{"compound": "NbSnY", "space_group": "P4/nmm", "system": "neutral interstitial yttrium, supercell of 24 atoms", "method": "optB88-vdW", "average DOS within approximately ±0.4 eV of the Fermi level [states/eV per atom]": 0.731}
{"compound": "MoSi₂Ta₃", "space_group": "Fmm2", "system": "neutral silicon-on-molybdenum antisite, supercell of 36 atoms", "method": "BEEF-vdW", "average DOS within approximately ±0.4 eV of the Fermi level [states/eV per atom]": 0.659}
{"compound": "Mg₂Pd₃Y", "space_group": "P4/mmm", "system": "neutral interstitial oxygen atom, supercell of 24 atoms", "method": "DFT-LDA", "average DOS within approximately ±0.4 eV of the Fermi level [states/eV per atom]": 0.389}
{"compound": "Sc2Rh4ZnSn", "space_group": "R-3m", "system": "(10-10) surface, 6.4 Å film", "method": "r2SCAN+rVV10", "average DOS within approximately ±0.2 eV of the Fermi level [states/eV per atom]": 0.452}
{"compound": "ScIrBi", "space_group": "F-43m", "system": "(110) surface, 6.8 Å film", "method": "PET-OMAD-S (machine-learned potential)", "surface energy σ [J m-2]": 1.12}
{"compound": "Pt2S3Se", "space_group": "P21/m", "system": "sheet, 1 layer", "method": "sX-LDA", "calculated bandgap energy [eV]": 1.82}
{"compound": "O₅SiTiZn", "space_group": "Cc", "system": "indium substitutional on zinc, sublattice concentration 1/4", "method": "GAM", "remark": "doubtful: it includes the strain energy of another functional's geometry", "substitutional energy [eV]": 1.33}
{"compound": "Pd6NiAu2Sn6", "space_group": "P3m1", "system": "In substituting for Sn (site 4 of 6), 1 in 18", "method": "DFT-LDA", "remark": "doubtful: it includes the strain energy of another functional's geometry", "substitutional energy [eV]": -0.09}
{"compound": "artroeite (AlF₃H₂O₂Pb)", "system": "nitrogen substitutional on oxygen (3-fold site), sublattice concentration 1/8", "method": "r2SCAN+rVV10", "net spin magnetization integrated over the cell [μ_B]": 1}
{"compound": "Nb₅Ta₂", "space_group": "R3̄m", "system": "(0001) face, slab thickness = 19.9 Å", "method": "GGA-PBEsol", "surface energy σ [J m-2]": 2.93}
{"compound": "MgRu₂Sn₂", "space_group": "P4/mbm", "system": "(100) face, slab thickness = 11.2 Å", "method": "TM", "work function Φ [eV]": 4.41}
{"compound": "Ba4GeP", "space_group": "Fddd", "system": "neutral P vacancy, 24-atom cell", "method": "GGA-PBEsol", "avg. 1NN radial relaxation around the defect (+ outward, − inward) [angstrom]": 0.138, "max. displacement of host atoms [angstrom]": 0.145}